| formula | space group | theory | bulk modulus [GPa] |
|---|---|---|---|
| MnIn$_{17}$Ga$_{18}$As$_{35}$S | Pm | r2SCAN+rVV10 | 66 |
| Cu$_{3}$In(BO$_{3}$)$_{2}$ | R-3 | r2SCAN | 113 |
| ordered Hg$_{0.5}$Cd$_{0.25}$Zn$_{0.25}$S | P222$_{1}$ | r2SCAN | 62 |
| Na7Fe9O18 | P-1 | r2SCAN+U+rVV10 | 99 |
| KTcO$_{3}$ | Cmmm | r2SCAN | 106 |
| Ba$_{2}$Al$_{3}$O$_{6}$ | I-43m | r2SCAN | 55 |
| NaFeO3 | Imma | r2SCAN+U | 104 |
| Ni6As5Te3 | P-3m1 | r2SCAN | 45 |
| Sc24Mg8B32F3 | P3m1 | r2SCAN | 113 |
| CsAgHfSe$_{2}$S | Pnma | r2SCAN+rVV10 | 37 |
| Ti$_{2}$NbN$_{4}$ | P-3m1 | r2SCAN | 288 |
| Li$_{2}$CdSnS$_{4}$ | C2/m | r2SCAN+rVV10 | 29 |
| Na$_{2}$Sn$_{2}$(SO$_{4}$)$_{3}$ | I2$_{1}$3 | PBEsol | 32 |
| LiCu$_{2}$Mg$_{2}$Be$_{2}$Al$_{3}$S$_{10}$ | P2$_{1}$ | r2SCAN | 74 |
| TaTeSe | P-3m1 | PBEsol | 34 |
| Ba$_{8}$Sr$_{8}$Ca$_{7}$GdTaMo$_{7}$O$_{48}$ | P1 | r2SCAN | 123 |